Calculated properties

Within PBE0-D3(BJ) on a saddle from the learned potential OrbMol-v2, the bimolecular gas-phase insertion step SiF2 + Al(CH3)2Cl → Al(SiF2CH3)(CH3)Cl (remark: not checked against measurements; DFT didn't confirm this saddle) is found to have a saddle-point electronic energy on the singlet PES relative to the reactant asymptote of -41.8 kJ/mol. Within r2SCAN-D4 on a saddle from the learned potential OrbMol-v2, the gas-phase oxidative addition Ru(Me-amd)2(CO) + HCl → RuH(Me-amd)2Cl(CO) (Me-amd: N,N'-dimethylacetamidinate) (remark: not checked against measurements; DFT didn't confirm this saddle) is found to have a transition-state energy without ZPE or thermal corrections vs. the free reactants (singlet route, step 2 of 2) of -57.5 kJ/mol. the gas-phase oxidative addition of Si2H6 to RhCl(CO) to form Rh(SiH3)2Cl(CO) was studied in PW6B95-D3(BJ) on a saddle from the learned potential OrbMol-v2 (remark: not checked against measurements; DFT didn't confirm this saddle), where its transition-state electronic energy relative to the separated reactants (triplet path, step 2 of 2) equals -41.9 kJ/mol. Within PW6B95-D3(BJ) on a saddle from the learned potential OrbMol-v2, the gas-phase reaction Si(CH3)2(N(CH3)2)2 + Si(NH2)4 → Si(CH3)2(NH2)(N(CH3)2) + Si(NH2)3(N(CH3)2) (second reactant: a molecular model of an amino group; surface modeled: silicon nitride) (remark: not checked against measurements; DFT didn't confirm this saddle) is found to have a transition-state energy without ZPE or thermal corrections vs. the free reactants (singlet route, step 2 of 2) of 87.1 kJ/mol. the gas-phase oxygen transfer Ru(C6H6) + N2O → RuO(C6H6) + N2 was studied in PBE0-D3(BJ) on a saddle from the learned potential OrbMol-v2 (remark: not checked against measurements; DFT didn't confirm this saddle), where its transition-state electronic energy relative to the separated reactants (triplet path, step 1 of 2) equals -14.4 kJ/mol. Within r2SCAN-D4 on a saddle from the learned potential OrbMol-v2, the gas-phase oxidative addition of SiH4 to CuCl to form CuH(SiH3)Cl (remark: not checked against measurements; DFT didn't confirm this saddle) is found to have a transition-state electronic energy relative to the separated reactants (triplet path) of 247.2 kJ/mol. the gas-phase ligand-transfer reaction leading from NbCl5 + Al(N(CH3)2)3 to Nb(N(CH3)2)Cl4 + Al(N(CH3)2)2Cl was studied in ωB97M-V on a saddle from the learned potential OrbMol-v2 (remark: not checked against measurements; DFT didn't confirm this saddle), where its transition-state energy without ZPE or thermal corrections vs. the free reactants (singlet route, step 2 of 2) equals -98.3 kJ/mol. the gas-phase oxidative addition of Si2H6 to MoCl4 to form Mo(SiH3)2Cl4 was studied in ωB97M-V on a saddle from the learned potential OrbMol-v2 (remark: not checked against measurements; DFT didn't confirm this saddle), where its transition-state energy without ZPE or thermal corrections vs. the free reactants (singlet route, step 2 of 2) equals 105.0 kJ/mol. the gas-phase formation of SiH4 and BH2N(CH3)2 from SiH3N(CH3)2 and BH3 via ligand exchange was studied in ωB97M-V on a saddle from the learned potential OrbMol-v2 (remark: not checked against measurements; DFT didn't confirm this saddle), where its saddle-point electronic energy on the singlet PES relative to the reactant asymptote equals -69.1 kJ/mol. the gas-phase oxidative addition of HI to RhCl(PF3)2 to form RhHClI(PF3)2 was studied in ωB97M-V on a saddle from the learned potential OrbMol-v2 (remark: not checked against measurements; DFT didn't confirm this saddle), where its transition-state energy without ZPE or thermal corrections vs. the free reactants (singlet route, step 2 of 2) equals -64.5 kJ/mol. Within PBE0-D3(BJ) on a saddle from the learned potential OrbMol-v2, the gas-phase silylation Rh(cod)Cp + SiH4 → Rh(SiH3)(cod) + CpH (cod: 1,5-cyclooctadiene) (remark: not checked against measurements; DFT didn't confirm this saddle) is found to have a transition-state energy without ZPE or thermal corrections vs. the free reactants (singlet route, step 1 of 2) of 67.5 kJ/mol. Within r2SCAN-D4 on a saddle from the learned potential OrbMol-v2, the gas-phase oxidative addition of SiH2Cl2 to CuCl to form Cu(SiH2Cl)Cl2 (remark: not checked against measurements; DFT didn't confirm this saddle) is found to have a saddle-point electronic energy on the singlet PES relative to the reactant asymptote of -51.3 kJ/mol. Within r2SCAN-D4 on a saddle from the learned potential OrbMol-v2, the gas-phase reaction Si(OCH3)3(CH2CH2CH3) + SiH(NH2)3 → SiH(OCH3)2(CH2CH2CH3) + Si(NH2)3(OCH3) (second reactant: a molecular model of a hydride on nitride; surface modeled: silicon nitride) (remark: not checked against measurements; DFT didn't confirm this saddle) is found to have a saddle-point electronic energy on the singlet PES relative to the reactant asymptote of 64.3 kJ/mol. the gas-phase oxidative addition of H2 to RuCl2(CO)2 to form RuH2Cl2(CO)2 was studied in r2SCAN-D4 on a saddle from the learned potential OrbMol-v2 (remark: not checked against measurements; DFT didn't confirm this saddle), where its transition-state energy without ZPE or thermal corrections vs. the free reactants (singlet route, step 2 of 2) equals 11.8 kJ/mol. Within PW6B95-D3(BJ) on a saddle from the learned potential OrbMol-v2, the abstraction reaction InCl3 + SiCl3 → InCl2 + SiCl4 in the gas phase (remark: not checked against measurements; DFT didn't confirm this saddle) is found to have an electronic energy of the doublet transition state relative to the separated reactants of -25.6 kJ/mol. Within r2SCAN-D4 on a saddle from the learned potential OrbMol-v2, the gas-phase oxidative addition of Si2H6 to IrCl(CO)2 to form Ir(SiH3)2Cl(CO)2 (remark: not checked against measurements; DFT didn't confirm this saddle) is found to have a saddle-point electronic energy on the singlet PES relative to the reactant asymptote of -75.3 kJ/mol.